{"formula": "Y4InGe3", "sg": "Pmm2", "xc": "r²SCAN", "spectral reflectance R(λ) at 450 nm [%]": 45, "spectral reflectance R(λ) at 550 nm [%]": 44, "spectral reflectance R(λ) at 633 nm [%]": 41, "spectral reflectance R(λ) at 650 nm [%]": 40}
{"formula": "La2RhIrGe4", "sg": "Amm2", "xc": "r²SCAN", "electric field gradient (EFG) Vzz at rhodium nuclei [×10²¹ V/m²]": -2.62, "EFG asymmetry parameter η at the Rh site": 0.37}
{"formula": "Ca2PdZn3Ge4", "sg": "P-4m2", "xc": "r²SCAN", "Ge 4p electron count per atom (filled states)": 3.6, "centroid of the occupied Ge 4p PDOS (EF = 0) [eV]": -3.08}
{"formula": "BaZnOTe", "sg": "P3m1", "xc": "r2SCAN+rVV10", "electric field gradient (EFG) Vzz at barium nuclei [×10²¹ V/m²]": 18.7, "EFG asymmetry parameter η at the Ba site": 0.00, "unsigned quadrupole coupling constant (QCC) of Ba [MHz]": 107, "frequency of the uppermost Ba NQR line [MHz]": 53.4, "electric field gradient (EFG) Vzz at zinc nuclei [×10²¹ V/m²]": -7.45, "EFG asymmetry parameter η at the Zn site": 0.00}
{"formula": "Ag3ZnF6", "sg": "P21/c", "xc": "r²SCAN", "effective hole mass parallel to a [m_0]": 20, "effective mass of holes in the b direction [m_0]": 35}
{"formula": "MgCu2Zn10", "sg": "Fmmm", "xc": "r²SCAN", "plasma frequency ωp [eV]": 6.40, "square root of the mean-square Fermi velocity [×10⁵ m/s]": 8.72, "ρ0λ product [×10⁻¹⁶ Ω m²]": 11.3, "ωp,min [eV]": 5.66, "ωp,max [eV]": 6.78, "resistivity scaling figure of merit ρλ for the best axis [×10⁻¹⁶ Ω m²]": 10.2}
{"formula": "Y2Au2In", "sg": "P4/mbm", "xc": "r²SCAN", "real permittivity ε′ at 633 nm": -7.3, "ε2 at 633 nm": 11}
{"formula": "SrRh2GaSi", "sg": "P4/nmm", "xc": "r²SCAN", "Si 3p electron count per atom (filled states)": 2.9, "centroid of the occupied Si 3p PDOS (EF = 0) [eV]": -3.70}
{"formula": "KNa4BiO5", "sg": "C2/m", "xc": "r²SCAN", "calculated smallest valence-to-conduction band separation at the same k-point [eV]": 1.61, "calculated electronic band gap Eg with SOC included [eV]": 1.33}
{"formula": "NaSnBrF2", "sg": "P21/m", "xc": "r²SCAN", "hole effective mass at 9° from [10−1] [m_0]": 0.69, "effective mass of holes in the b direction [m_0]": 2.4, "hole effective mass at 20° from [101] [m_0]": 5.0}
{"formula": "AlWO4", "sg": "C2/m", "xc": "GW (G₀W₀@r2SCAN)", "calculated smallest valence-to-conduction band separation at the same k-point [eV]": 2.73, "renormalisation factor Z at the valence-band maximum": 0.78, "quasiparticle weight at the conduction band minimum": 0.78, "calculated electronic band gap Eg with SOC included [eV]": 2.66, "calculated direct band gap with SOC [eV]": 2.71}
{"formula": "Hf3TaGa2", "sg": "Fmm2", "xc": "r²SCAN", "Hf 5d partial density of states at the Fermi level per eV per Hf atom": 0.69, "Ta 5d partial density of states at the Fermi level per eV per Ta atom": 0.80, "Ga 4s partial density of states at the Fermi level per eV per Ga atom": 0.014, "Ga 4p partial density of states at the Fermi level per eV per Ga atom": 0.27}
{"formula": "ReP3", "sg": "Pnma", "xc": "r²SCAN", "calculated smallest valence-to-conduction band separation at the same k-point [eV]": 0.24, "calculated electronic band gap Eg with SOC included [eV]": 0.11}
{"formula": "HfNi9Ge2", "sg": "P4/mmm", "xc": "r²SCAN", "Hf 5d partial density of states at the Fermi level per eV per Hf atom": 0.069, "Ni 3d partial density of states at the Fermi level per eV per Ni atom": 0.48, "Ge 4s partial density of states at the Fermi level per eV per Ge atom": 0.022, "Ge 4p partial density of states at the Fermi level per eV per Ge atom": 0.12}
{"formula": "CsAu(SeO4)2", "sg": "C2/m", "xc": "r²SCAN", "B/G": 1.71, "compressional wave velocity [km s⁻¹]": 2.90, "shear-wave speed cs [km s⁻¹]": 1.66, "mean sound speed [km s⁻¹]": 1.85, "Debye temperature TD [K]": 213, "amorphous limit of the lattice thermal conductivity [W/m-K]": 0.52}
{"formula": "Y6ZnIn5", "sg": "Cmmm", "xc": "r²SCAN", "real permittivity ε′ at 633 nm": -3.5, "ε2 at 633 nm": 25}